Calculated properties

Calculations on hexagonal Sr₃Rh(CN)₃ [P6₃/m] with Boltzmann equation in r2SCAN yield a proportion of the phonon thermal conductivity due to interband tunnelling at 300 K in r2SCAN of 14.07 %, a highest-to-lowest directional ratio of lattice thermal conductivity κl at 300 K obtained by solving the BTE with r2SCAN force constants of 1.76, a lattice thermal conductivity along the least conductive direction at 300 K (BTE, r2SCAN) of 1.41 W/m·K, a mean relative phonon linewidth at 300 K (r2SCAN) of 4.8 % and a lattice thermal conductivity (κxx + κyy + κzz)/3 at 300 K (r2SCAN, BTE) of 1.77 W/m·K. Calculations on tetragonal SrZnSbF [P4/nmm] with Boltzmann equation in r2SCAN yield a proportion of the phonon thermal conductivity due to interband tunnelling at 300 K in r2SCAN of 5.28 %, a highest-to-lowest directional ratio of lattice thermal conductivity κl at 300 K obtained by solving the BTE with r2SCAN force constants of 2.53, a lattice thermal conductivity along the least conductive direction at 300 K (BTE, r2SCAN) of 1.25 W/m·K, a mean relative phonon linewidth at 300 K (r2SCAN) of 3.1 % and a lattice thermal conductivity (κxx + κyy + κzz)/3 at 300 K (r2SCAN, BTE) of 2.52 W/m·K. With Boltzmann equation in r2SCAN, we obtain for wolframite-type magnesium wolframate [P2/c] a proportion of the phonon thermal conductivity due to interband tunnelling at 300 K in r2SCAN of 4.54 %, a highest-to-lowest directional ratio of lattice thermal conductivity κl at 300 K obtained by solving the BTE with r2SCAN force constants of 1.94, a lattice thermal conductivity along the least conductive direction at 300 K (BTE, r2SCAN) of 5.29 W/m·K, a mean relative phonon linewidth at 300 K (r2SCAN) of 1.6 % and a lattice thermal conductivity (κxx + κyy + κzz)/3 at 300 K (r2SCAN, BTE) of 7.46 W/m·K. Calculations on hexagonal lanthanum fluoroselenide [P6₃/mmc] with Boltzmann equation in r2SCAN yield a proportion of the phonon thermal conductivity due to interband tunnelling at 300 K in r2SCAN of 1.68 %, a highest-to-lowest directional ratio of lattice thermal conductivity κl at 300 K obtained by solving the BTE with r2SCAN force constants of 1.08, a lattice thermal conductivity along the least conductive direction at 300 K (BTE, r2SCAN) of 4.91 W/m·K, a mean relative phonon linewidth at 300 K (r2SCAN) of 1.3 % and a lattice thermal conductivity (κxx + κyy + κzz)/3 at 300 K (r2SCAN, BTE) of 5.18 W/m·K. With Boltzmann equation in r2SCAN, we obtain for LaYO2(O2) [Cm] a proportion of the phonon thermal conductivity due to interband tunnelling at 300 K in r2SCAN of 2.12 %, a highest-to-lowest directional ratio of lattice thermal conductivity κl at 300 K obtained by solving the BTE with r2SCAN force constants of 1.36, a lattice thermal conductivity along the least conductive direction at 300 K (BTE, r2SCAN) of 6.93 W/m·K, a mean relative phonon linewidth at 300 K (r2SCAN) of 1.9 % and a lattice thermal conductivity (κxx + κyy + κzz)/3 at 300 K (r2SCAN, BTE) of 8.51 W/m·K. Calculations on M-type gadolinium orthotantalate [C2/c] with Boltzmann equation in r2SCAN yield a proportion of the phonon thermal conductivity due to interband tunnelling at 300 K in r2SCAN of 6.80 % and a mean relative phonon linewidth at 300 K (r2SCAN) of 2.2 %. With Boltzmann equation in r2SCAN, we obtain for Ba2ZnTeO6 [Fm-3m] a proportion of the phonon thermal conductivity due to interband tunnelling at 300 K in r2SCAN of 6.23 %, a highest-to-lowest directional ratio of lattice thermal conductivity κl at 300 K obtained by solving the BTE with r2SCAN force constants of 1.00, a lattice thermal conductivity along the least conductive direction at 300 K (BTE, r2SCAN) of 4.44 W/m·K, a mean relative phonon linewidth at 300 K (r2SCAN) of 2.2 % and a lattice thermal conductivity (κxx + κyy + κzz)/3 at 300 K (r2SCAN, BTE) of 4.44 W/m·K. With Boltzmann equation in r2SCAN, we obtain for rhombohedral magnesium orthotellurate [R3̄] a proportion of the phonon thermal conductivity due to interband tunnelling at 300 K in r2SCAN of 7.26 %, a highest-to-lowest directional ratio of lattice thermal conductivity κl at 300 K obtained by solving the BTE with r2SCAN force constants of 1.00, a lattice thermal conductivity along the least conductive direction at 300 K (BTE, r2SCAN) of 8.33 W/m·K, a mean relative phonon linewidth at 300 K (r2SCAN) of 1.6 % and a lattice thermal conductivity (κxx + κyy + κzz)/3 at 300 K (r2SCAN, BTE) of 8.34 W/m·K.